## RuNi<sub>2</sub>AgAl<sub>4</sub> (P4/mmm, #123)
PET-OMat-S (machine-learned potential) results
second-order elastic constant C<sub>44</sub>: 87.75 GPa